Computed values

According to BEEF-vdW, Sc3Al2AgSe8 in R3m, rhombohedral has a ΔEf of -1.19 eV per atom.